Simulation summary

At the r2SCAN with spin-orbit coupling level, HgIn2Se4 [I-42m, No. 121] shows a split-off energy of the valence edge in r2SCAN of 0.317 eV, a spin splitting at the valence edge in r2SCAN of 0.000 meV, a Rashba coefficient of the valence edge in r2SCAN of 0.07 eV Å, a spin splitting at the conduction edge in r2SCAN of 1 meV and a Rashba coefficient of the conduction edge in r2SCAN of 0.13 eV Å.